When borosilicate glass (4 B : 15 Si) with a single Rh interstitial (charge +1, mean over cells) is calculated with r2SCAN (remark: not checked against measurements; the glass is a bond-switching model), the energy barrier to migrate 10 Å from the most stable site is 0.56 eV. When an extra Co atom in amorphous silicon oxycarbide with 9% C and no H (charge +1, mean over cells) is calculated with DD-PBE0 on r²SCAN geometries (remark: not checked against measurements; the glass is a bond-switching model), the energy barrier to migrate 10 Å from the most stable site is 0.90 eV. We ran PBEsol on r²SCAN geometries on an additional ruthenium atom in the amorphous Y2O3 matrix (charge 0, mean over cells) (remark: not checked against measurements; a learned potential made the glass; an electronic state is unsure; a lower path may be missing) and found that its energy barrier to migrate 10 Å from the most stable site is 2.66 eV. When an extra Ir atom in amorphous Hf2Si2O5N2 (charge 0, mean over cells) is calculated with HSE06 on r²SCAN geometries (remark: not checked against measurements; a learned potential made the glass), the energy barrier to migrate 10 Å from the most stable site is 3.17 eV. We ran HSE06 on r²SCAN geometries on an additional silver atom in the amorphous Si3N4 matrix (charge +1, mean over cells) (remark: not checked against measurements; a learned potential made the glass; a lower path may be missing; the guest binds to a flaw of the glass in some cells) and found that its energy barrier to migrate 10 Å from the most stable site is 3.52 eV. We ran DD-PBE0 on r²SCAN geometries on an extra La atom in amorphous SiOₓ with x = 1.75 (charge +1, mean over cells) (remark: not checked against measurements; the glass is a bond-switching model; a lower path may be missing) and found that its energy barrier to migrate 10 Å from the most stable site is 3.09 eV. We ran DD-PBE0 on r²SCAN geometries on an additional silver atom in an amorphous Si-rich SiN:H matrix with 13 atomic percent hydrogen (charge +1, mean over cells) (remark: not checked against measurements; the glass is a bond-switching model; a lower path may be missing) and found that its energy barrier to migrate 10 Å from the most stable site is 1.95 eV. We ran r2SCAN on an additional nickel atom in the amorphous Al2SiO5 matrix (charge +1, mean over cells) (remark: not checked against measurements; a learned potential made the glass) and found that its energy barrier to migrate 10 Å from the most stable site is 1.44 eV. We ran DD-PBE0 on r²SCAN geometries on an extra tungsten atom in organosilicate glass (SiCOH) with one methyl group per three Si (charge 0, mean over cells) (remark: not checked against measurements; the glass is a bond-switching model; an electronic state is unsure; a saddle is unconfirmed; a lower path may be missing) and found that its energy barrier to migrate 10 Å from the most stable site is 3.81 eV. We ran r2SCAN on an extra Mg atom in amorphous WO3 (charge +2, mean over cells) (remark: not checked against measurements; a learned potential made the glass; a saddle is unconfirmed) and found that its energy barrier to migrate 10 Å from the most stable site is 2.02 eV. We ran HSE06 on r²SCAN geometries on an extra Rh atom in amorphous Sc2O3 (charge +1, mean over cells) (remark: not checked against measurements; a learned potential made the glass; the glass settles at the lowest site, which raises the barrier) and found that its energy barrier to migrate 10 Å from the most stable site is 2.65 eV. We ran PBEsol on r²SCAN geometries on one excess Rh atom in hydrogenated a-SiCN at 21 at.% H (charge +1, mean over cells) (remark: not checked against measurements; the glass is a bond-switching model; the guest binds to a flaw of the glass in some cells; may be too low, as a lower state was found) and found that its energy barrier to migrate 10 Å from the most stable site is 3.45 eV. We ran DD-PBE0 on r²SCAN geometries on an additional lithium atom in the amorphous GeSe matrix (charge +1, mean over cells) (remark: not checked against measurements; a learned potential made the glass) and found that its energy barrier to migrate 10 Å from the most stable site is 0.61 eV. When an additional hafnium atom in the amorphous Si3N4 matrix (charge 0, mean over cells) is calculated with DD-PBE0 on r²SCAN geometries (remark: not checked against measurements; a learned potential made the glass; the guest binds to a flaw of the glass in some cells; a lower path may be missing), the energy barrier to migrate 10 Å from the most stable site is 5.82 eV. When an additional silver atom in the amorphous La2Si2O7 matrix (charge +1, mean over cells) is calculated with r²SCAN+rVV10 on r²SCAN geometries (remark: not checked against measurements; a learned potential made the glass), the energy barrier to migrate 10 Å from the most stable site is 1.77 eV. We ran HSE06 on r²SCAN geometries on an extra Co atom in amorphous Zr2Al2O7 (charge 0, mean over cells) (remark: not checked against measurements; a learned potential made the glass; charge or spin leaves the guest in some cells; a lower path may be missing) and found that its energy barrier to migrate 10 Å from the most stable site is 1.89 eV. We ran DD-PBE0 on r²SCAN geometries on an additional titanium atom in the amorphous HfO2 matrix (charge +4, mean over cells) (remark: not checked against measurements; a learned potential made the glass; a saddle is unconfirmed; a lower path may be missing; may be too low, as a lower state was found) and found that its energy barrier to migrate 10 Å from the most stable site is 3.95 eV. We ran r²SCAN+rVV10 on r²SCAN geometries on an additional rhodium atom in the amorphous LaAlO3 matrix (charge +1, mean over cells) (remark: not checked against measurements; a learned potential made the glass) and found that its energy barrier to migrate 10 Å from the most stable site is 2.82 eV. We ran HSE06 on r²SCAN geometries on an additional magnesium atom in the amorphous Ga2O3 matrix (charge +2, mean over cells) (remark: not checked against measurements; a learned potential made the glass; a lower path may be missing) and found that its energy barrier to migrate 10 Å from the most stable site is 2.83 eV. We ran PBEsol on r²SCAN geometries on an additional titanium atom in the amorphous HfSiO4 matrix (charge +3, mean over cells) (remark: not checked against measurements; a learned potential made the glass) and found that its energy barrier to migrate 10 Å from the most stable site is 2.35 eV. We ran HSE06 on r²SCAN geometries on an additional indium atom in the amorphous Ga2O3 matrix (charge +3, mean over cells) (remark: not checked against measurements; a learned potential made the glass) and found that its energy barrier to migrate 10 Å from the most stable site is 2.92 eV. When an additional zinc atom in the amorphous Si2N2O matrix (charge 0, mean over cells) is calculated with HSE06 on r²SCAN geometries (remark: not checked against measurements; a learned potential made the glass; the guest binds to a flaw of the glass in some cells; the glass settles at the lowest site, which raises the barrier), the energy barrier to migrate 10 Å from the most stable site is 3.02 eV. We ran DD-PBE0 on r²SCAN geometries on an additional tungsten atom in the amorphous Si4O5N2 matrix (charge 0, mean over cells) (remark: not checked against measurements; a learned potential made the glass; an electronic state is unsure) and found that its energy barrier to migrate 10 Å from the most stable site is 4.37 eV. We ran PBEsol on r²SCAN geometries on an extra Sn atom in amorphous phosphosilicate with eight Si per P (charge 0, mean over cells) (remark: not checked against measurements; the glass is a bond-switching model; an electronic state is unsure; a lower path may be missing; charge or spin leaves the guest in some cells) and found that its energy barrier to migrate 10 Å from the most stable site is 3.00 eV. When an additional zinc atom in the amorphous Zn2SiO4 matrix (charge +2, mean over cells) is calculated with DD-PBE0 on r²SCAN geometries (remark: not checked against measurements; a learned potential made the glass), the energy barrier to migrate 10 Å from the most stable site is 2.03 eV. When an additional nickel atom in the amorphous Hf2Si2O5N2 matrix (charge +1, mean over cells) is calculated with PBEsol on r²SCAN geometries (remark: not checked against measurements; a learned potential made the glass), the energy barrier to migrate 10 Å from the most stable site is 1.64 eV. We ran HSE06 on r²SCAN geometries on an additional cobalt atom in the amorphous Y2Si2O7 matrix (charge +2, mean over cells) (remark: not checked against measurements; a learned potential made the glass; a lower path may be missing) and found that its energy barrier to migrate 10 Å from the most stable site is 2.48 eV. We ran DD-PBE0 on r²SCAN geometries on an additional magnesium atom in the amorphous HfO2 matrix (charge +2, mean over cells) (remark: not checked against measurements; a learned potential made the glass; a lower path may be missing) and found that its energy barrier to migrate 10 Å from the most stable site is 2.87 eV. We ran r2SCAN on an additional lithium atom in the amorphous GeS2 matrix (charge 0, mean over cells) (remark: not checked against measurements; a learned potential made the glass; charge or spin leaves the guest in some cells; the guest binds to a flaw of the glass in some cells; the glass settles at the lowest site, which raises the barrier) and found that its energy barrier to migrate 10 Å from the most stable site is 0.58 eV. When an excess Sc atom dissolved in fluorosilicate glass (SiOF) at 7% F (charge +1, mean over cells) is calculated with PBEsol on r²SCAN geometries (remark: not checked against measurements; the glass is a bond-switching model; a lower path may be missing), the energy barrier to migrate 10 Å from the most stable site is 2.57 eV.